Calculated properties

Crystal; Symmetry; Case; Method; Ionisation energy [eV]
LiMgAs(110) surface; F-43m, No. 216; -; r2SCAN; 4.7
SnSb2Te4(0001) surface; R-3m, No. 166; -; r2SCAN; 5.1
α-Mg2V2O7(010) surface; P21/c, No. 14; -; r2SCAN; 8.4
NiAl6TiO12(010) surface; P-1, No. 2; -; r2SCAN; 5.8
RaLa2O4(001) surface; Pnma, No. 62; -; r2SCAN; 4.3
Mg3CdV4F16(100) surface; Imm2, No. 44; -; r²SCAN+U; 4.4
Ba7Sr6Cd(O2)14(032) surface; P-1, No. 2; -; r2SCAN; 4.2
Sb2Te2S(0001) surface; R-3m, No. 166; -; r²SCAN+rVV10; 5.0
Ni4Ta2O9(0001) surface; P-3c1, No. 165; -; r2SCAN; 5.1
columbite MgNb2O6(010) surface; -; -; r2SCAN; 7.8
CuPd(HCO3)(NO3)3; P21; (100) surface; r²SCAN+U+rVV10; 6.9
Li4In6Se11(20-1) surface; C2, No. 5; -; r²SCAN+rVV10; 5.9